Calculations on the As-N pair (As_Si–N_i) in silicon (charge +1, spin 1/2, about C1 symmetry, nucleus: Si with 4 Si at 2.33 to 2.36 Å, 3.72 Å from the atom with the most spin, the lower in isotropic coupling's size of 2 such) with HSE06 (remark: this charge is never the stable one; the isotropic part lacks core polarization) yield a ²⁹Si principal hyperfine coupling constant (smallest in magnitude) of -20.4 MHz, a ²⁹Si hyperfine parameter A2 (principal values ordered by magnitude) of -21.3 MHz and a largest-magnitude principal value of the ²⁹Si hyperfine tensor of -31.0 MHz.
With HSE06, we obtain for a F atom occupying a C lattice site in 4H-silicon carbide (4H polytype, charge +2, spin 1/2, on the quasi-cubic site of C, about Cs symmetry, nucleus: Si with 4 C at 1.87 to 1.91 Å, 2.88 Å from the atom with the most spin, mean of 2 alike) (remark: this charge is never the stable one; rough, as it's sensitive to the k-mesh; the isotropic part lacks core polarization) a ²⁹Si principal hyperfine coupling constant (smallest in magnitude) of -27.6 MHz, a ²⁹Si hyperfine parameter A2 (principal values ordered by magnitude) of -28.5 MHz and a largest-magnitude principal value of the ²⁹Si hyperfine tensor of -31.9 MHz.